the reaction NH* → H* + N* on Rh(211) precovered with 9.4 NH per nm², 1.07 nm² cell by harmonic transition-state theory on rev-vdW-DF2 (remark: this method missed its lab check on clean surfaces' barriers) => log10 of the forward rate constant in s⁻¹ at 200 °C 6.1, log10 of the forward rate constant in s⁻¹ at 300 °C 7.3, log10 of the forward rate constant in s⁻¹ at 400 °C 8.2